Ce2FeGe4 (Amm2, #38) was studied in rMS-RPBEl (remark: doubtful), where its density of states within about 0.2 eV of the Fermi level equals 1.152 states/eV per atom, its spin polarisation near the Fermi level equals -28.31 % and its largest spin moment on one atom equals 1.481 μB.
Ag4Ga3 (I4mm, #107) was studied in BEEF-vdW (remark: doubtful), where its density of states within about 0.2 eV of the Fermi level equals 0.392 states/eV per atom.
Within SOGGA11, Pb2Cd3SeTe4 (I4mm, #107) (at p = 6 GPa) is found to have a density of states within about 0.2 eV of the Fermi level of 0.145 states/eV per atom.
BaZrN2 (R-3m, #166) was studied in LDA (remark: doubtful: the average over energy may be far from the value at the Fermi level itself, and can even change the other way), where its density of states within about 0.2 eV of the Fermi level equals 0.175 states/eV per atom.
Within PBEsol, LaPdInGa2 (Imm2, #44) ((100) in-plane biaxial strain of +4.5%, no out-of-plane cell relaxation) is found to have a density of states within about 0.2 eV of the Fermi level of 0.548 states/eV per atom, an energy relative to the unstrained cell of 46.54 meV/atom and a mean in-plane stress, positive in tension of 7.108 GPa.
Within MS2, ordered PbSi1.5Ge1.5C (R3m, #160) (with the lattice vectors of Hf2Si3C2Ge3) is found to have a density of states within about 0.2 eV of the Fermi level of 0.222 states/eV per atom.
Within r2SCAN-L, Al3Se4 (R-3m, #166) (with the lattice vectors of In3Se4) is found to have a density of states within about 0.2 eV of the Fermi level of 0.194 states/eV per atom.
NbCr6Mo (P4/mmm) (+3.38% shear strain between [100] and [001]) was studied in r2SCAN, where its density of states within about 0.2 eV of the Fermi level equals 0.506 states/eV per atom, its energy relative to the unstrained cell equals 4.148 meV/atom and its shear stress equals 3.002 GPa.